DFT results

formula; space group; method; mean distance from Lu to its 15 nearest neighbours [Å]
orthorhombic Al2 Co2 Lu1 Ni2 Y1 Zr2; Pmm2, no. 25; DFT (r2SCAN); 3.052